Compound & Symmetry & Method & Electric field gradient (EFG) Vzz at rhodium nuclei [×10²¹ V/m²] & ηQ(Rh) \\
\hline
Y8RhAu2 & C2/m & DFT-r2SCAN & -4.51 & 0.39 \\